Computed values

[DFT-PBEsol] Cd₅STe₃Se [#6]: mixing enthalpy with respect to Cm Cd₅STe₄ and Cm Cd₅SSe₄ = 6.921 meV per atom